First-principles data

formula	space group	functional	result
cerium plutonium oxide (Ce2PuO6)	#164	DFT-r2SCAN	computed smallest direct gap 0.95 eV; computed E_g (with SOC) 0.63 eV
W-Pt compound WPt3	#139	DFT-r2SCAN	L* 81; CIE 1976 a* coordinate -2; b* coordinate in CIELAB colour space -5; CIELAB chroma C* 5
scandium gallium arsenide (Sc5Ga2As)	#38	DFT-r2SCAN	N(E_F) 0.57 per eV per atom
hafnium indium phosphide (Hf3InP)	#63	DFT-r2SCAN	L* 74; CIE 1976 a* coordinate 2; b* coordinate in CIELAB colour space 3; CIELAB chroma C* 3
Sc2SeS2	#71	GW (G0W0@r²SCAN)	computed band gap 2.6 eV
Y4BiPTe2	#10	r²SCAN+rVV10	unscreened intraband plasma energy 3.43 eV; smallest principal Drude plasma energy ħω_p 3.00 eV; lowest-energy plasmon 15.71 eV; total solar absorptance of an opaque surface 63 %; visible light transmittance of a 10 nm film 50 %; width of the hyperbolic region 0.00 eV
LaScSe3	Pnma	r²SCAN+rVV10	G 37.5 GPa; Young's modulus E 95.7 GPa; Poisson's coefficient ν 0.28; density ρ 5.74 g cm⁻³; modulus of hydrostatic compression 70.1 GPa; universal elastic anisotropy index 0.51
Pu2H2Br3Cl	P3m1	r²SCAN+rVV10 shifted to the HSE06 gap	direct absorption onset at α = 1 μm⁻¹ 3.16 eV; computed E_onset − E_g 0.16 eV; direct absorption onset at α = 10 μm⁻¹ 3.22 eV; direct absorption coefficient at 589 nm 0.00 per μm; theoretical maximum power conversion efficiency of a 0.5 μm thick solar cell from direct absorption 2.7 %
RbLiPaSe3	Cmcm	r²SCAN+rVV10	CBM effective mass 7.20 m0
TeO2F2	#123	r²SCAN+rVV10 shifted to the HSE06 gap	refractive index perpendicular to the c axis at 589 nm 1.58; index of refraction along c at a wavelength of 589 nm 1.50
strontium palladium zirconium telluride (SrPdZrTe3)	#11	r²SCAN+rVV10	reflectance at a wavelength of 450 nm 38 %; reflectance at a wavelength of 550 nm 35 %; reflectance at a wavelength of 633 nm 39 %; reflectance at a wavelength of 650 nm 38 %
Sc-Mg-Ag compound Sc5MgAg6	#71	DFT-r2SCAN	electric field gradient V_zz at Mg -0.20 ×10²¹ V/m²; Mg quadrupolar asymmetry parameter η_Q 0.40; abs(C_Q) for Mg 0.981 MHz; highest zero-field quadrupole resonance frequency of the Mg nuclei 0.286 MHz
TaMnSi	P-62m	DFT-r2SCAN	⟨V_Bader⟩(Ta) 14.4 Å³; ⟨V_Bader⟩(Mn) 11.7 Å³; ⟨V_Bader⟩(Si) 15.9 Å³
calcium copper nitride (Ca2CuN2)	#139	DFT-r2SCAN	N(E_F) 0.52 per eV per atom
Ca-Zn-In compound Ca2Zn3In	#8	DFT-r2SCAN	mean Bader effective charge Q_B of Ca 1.36 e; mean Bader effective charge Q_B of Zn -0.63 e; mean Bader effective charge Q_B of In -0.83 e
BiSc3N2	P63/mmc	DFT-r2SCAN	L* 77; CIE 1976 a* coordinate -2; b* coordinate in CIELAB colour space 18; CIELAB chroma C* 18